Simulation summary

Crystal  Symmetry  Case  Method  Remark  D(E) averaged from about 0.2 eV below to about 0.2 eV above EF [states/eV per atom]
Zr2CN  R-3m, #166  (10-10) face, 5.6 Å slab  DFT-LDA  -  0.607
BaNi2P2 (barium nickel phosphide)  I4/mmm, #139  -  DFT-LDA  -  0.730
intermetallic PbSn  R-3m, #166  (11-20) face, 8.5 Å slab  DFT (PBEsol)  -  0.384
La3ScIn2  P-3m1  -  DFT (PBE)  -  1.473
AgS (silver sulfide)  C2/c, #15  (010) face, 8.5 Å slab  PW91  -  0.711
Pt2S2SeTe  P3m1, #156  free-standing 2D crystal, thickness of 3 layers  DFT (PBE)  -  0.176
intermetallic V2RuFe  P4/mmm, #123  (110) face, 4.1 Å slab  DFT (PBEsol)  doubtful  0.873
Pb2Si (lead silicide)  Imm2, #44  (010) face, 20.8 Å slab  DFT (PBE)  doubtful: the cells may differ in a second way, such as a distortion that only some of them made, so their differences needn't come from the stated change  0.326